CuScSe₂ (P4/mmm) / HISS / calculated band gap: 0.00 eV
CsCaAs (P4/nmm) / DFT-PBEsol / elastic constant C33: 34.56 GPa / elastic constant C44: 6.86 GPa / VRH Poisson's ratio: 0.277 / polycrystalline longitudinal sound velocity: 3.118 km/s / vt (polycrystal): 1.731 km/s / Debye characteristic temperature from elastic data: 174.1 K
CuAuZnSnSe4 (I-4) / DFT (r2SCAN) / lowest q = 0 optical phonon frequency ν_opt (minus sign if imaginary): 14.69 cm⁻¹
MgHg₃SeTe₃ (R3m), -1.6% biaxial strain in the (0001) plane / PET-OMat-S (machine-learned potential) (remark: without LO-TO splitting) / highest-frequency Γ mode without LO–TO splitting: 253 cm⁻¹
Sr2AgAu3Al6 (P-6m2) / MS-PBEl / average volume per atom: 20.1 A^3/atom
Ga₄TeS₃H₄ (P1) / HSE06+D3(BJ) / average volume per atom: 19.4 A^3/atom
FeCoSi₂ (P4/mmm) / hybrid DFT (HSE06) / lowest q = 0 optical phonon frequency ν_opt (minus sign if imaginary): 170.9 cm⁻¹
Al7N3Sb4 (R3), on the lattice of Ga7N3Sb4 / DFT-PBEsol / lowest q = 0 optical phonon frequency ν_opt (minus sign if imaginary): 71.32 cm⁻¹
BaAuSi2P3 (P21/m) / DFT (r2SCAN) / effective mass of electrons: 0.49 m_e
Ca₂ZrFeO₆ (Fm-3m), on the lattice of Ba2ZrFeO6 / DFT-PBEsol (remark: doubtful; without LO-TO splitting) / highest-frequency Γ mode without LO–TO splitting: 745 cm⁻¹
PbLaKSeTe₂ (Cmcm) / WC / orientationally averaged effective hole mass (harmonic average): 0.608 m_e
Li₂In (I4/mmm), on the lattice of Mg2In / DFT (r2SCAN) / out-of-plane (c-axis) ρλ product: 18.15 10⁻¹⁶ Ω m²